DFT results

| Compound | Space group | System | Theory | Remark | Result |
|---|---|---|---|---|---|
| Ti2AlC | P63/mmc | Sn_{C} | RPBE on r²SCAN geometries | not checked against measurements | solution energy of Sn relative to bulk Sn and diamond 7.09 eV |
| V/N co-substituted polar orthorhombic ZrO2, V at 6.25% of the cation sublattice and N at 3.12% of the anion sublattice | - | mechanically free, single Zr30V2O62N2 SQS, monodomain, long axis as 1, polarization as 3, sign of P taken from the fluorite reference | DFT-r2SCAN | not checked against measurements; functionals disagree widely | piezoelectric coefficient e33 -1.59 C m⁻² |
| Nd-substituted polar orthorhombic HfO2 with Nd on 6.25% of cation sites and 1.56% of the O sites vacant to compensate it | - | +2% biaxially strained (111) film, disorder represented by a single Hf30Nd2O63 SQS, concerted polarization flip, polar and spacer layers exchanging roles | DFT-r2SCAN | the same calculation in r2SCAN+rVV10 missed its lab check; another path to the same state is lower; real films switch at far lower fields | Ec (intrinsic, max. path slope, forward) 9.9 MV/cm; theoretical intrinsic coercivity from the steepest slope of the polarization-reversal path, backward 9.4 MV/cm |
| Al(CH3)3F adsorbed on RuAl(110) exposing both Al and Ru atoms | - | - | optB88-vdW//rev-vdW-DF2 | the same calculation in rev-vdW-DF2 missed its lab check; a bond is so stretched that an adsorbate may be little more than its pieces; some starts fell apart, so it may be short-lived | reaction energy to form it from solid aluminum and gaseous CH4, HF and H2 -0.81 eV |
| SiC | F-43m | interstitial F at the C core of the 90° Shockley partial, Burgers vector 1/6⟨112⟩, line along ⟨110⟩, glide plane (111), core structure: glide set, with the double-period reconstruction, one defect per 12.3 Å of line | dielectric-dependent r²SCAN hybrid on r²SCAN geometries | the same calculation in r2SCAN missed its lab check in Si | defect–dislocation binding energy at midgap EF, q = 0 at the core and q = +1 in the bulk, positive for attraction 3.26 eV |
| w-aluminum nitride | - | nearest-neighbor Li_{Al}–V_{N} pair, charge -2, spin 1/2, about Cs symmetry, nucleus: Al with 3 N at 1.90 to 1.92 Å, with the most spin | r²SCAN on HSE06 geometries | the isotropic part lacks core polarization | isotropic ²⁷Al HFCC 485 MHz; ²⁷Al anisotropic hyperfine constant b (A∥ = a + 2b) 25.4 MHz |
| a-In–Ga–Zn–O with cation ratio In:Ga:Zn = 2:1:2 | - | In atom (bonded to 4 O; to 5 O without the defect; 2.59 Å from the defect) at interstitial H (charge -1; as a hydroxyl; nearest metals In at 2.6 Å, In at 2.7 Å, Ga at 2.7 Å, In at 2.8 Å and In at 3.0 Å) | DFT-r2SCAN | such values missed their lab check, which had only other elements; a learned potential made the glass; it may ionize in a larger cell; metals trap two of the electrons, and in HSE06 such forms are almost never as stable as charge +1; includes a lasting rearrangement of the glass; the sign means little, as η is near 1 | ¹¹⁵In quadrupolar coupling constant C_Q -160 MHz; electric field gradient asymmetry parameter 0.97 |
| monoclinic hafnium oxide | - | nearest-neighbor Y_{Hf}–H_{i} pair, total magnetization (μB): 0 for q = 0, 1 for q = -1 | DD-r²SCAN | one charge is never the lowest (negative U); the host also self-traps holes; such values missed their lab check | vertical PL energy, valence band hole captured by the defect at q = -1 4.99 eV |
| pentatitanium trisilicide | P63/mcm | Mn5Si3-type, uniaxial tension along [0001], other stress components relaxed | DFT-r2SCAN | not checked against measurements; run without spin, though a magnetic state lies lower at the highest stress; in r2SCAN an instability sets in before the peak | critical engineering strain εc at peak tensile stress 22.5 % |
| a-SiO2 with OH (reconstructed) + 1.4 HCl nm⁻² | - | recoil ejection of SiCl(OH) from the surface, COM kick to SiCl(OH) along the outward normal, 2 Si-O bonds to slab, group's Si at depth 2.65 Å from topmost atom, A_cell = 1.45 nm², T = 0 K | HSE06 on r²SCAN geometries | not checked against measurements; a learned potential made the glass | ΔE for removal of neutral SiCl(OH) to infinity (all atoms frozen) 10.89 eV |
| (-111)-oriented monoclinic ZrO2 after surface hydroxylation (4.5 × 10¹⁴ OH/cm² in bridging sites) | - | N atom (in C6H18N3Ti; bonded to 2 C and Ti, and to Zr of the surface; one of 2 alike) of the adsorbed product of the step O-H* + Ti(NMe2)4 → O-Ti(NMe2)3* + HNMe2, adsorbed at an areal density of 0.75/nm² | HSE06 ΔSCF on r²SCAN+rVV10 geometries | not checked against measurements; the product may have lower forms | N 1s XPS chemical shift vs. N bonded to 2 C and Ti in gas-phase Ti[N(CH3)2]4 -0.25 eV |
| antipolar orthorhombic (Pbca) ZrO2 with N on 3.12% of the anion sites and H on 3.12% of the anion sites | - | supercell of Zr32O60N2H2, σij = 0 for all components | DFT-r2SCAN | not checked against measurements | minimum pseudocubic lattice parameter 5.049 Å; intermediate pseudocubic lattice parameter 5.114 Å; maximum pseudocubic lattice parameter 5.265 Å |